Computed values

| formula | symmetry | theory | atomic volume [Å^3/atom] |
|---|---|---|---|
| Mg3YTe4 | Cmmm | DFT (LDA) | 26.2 |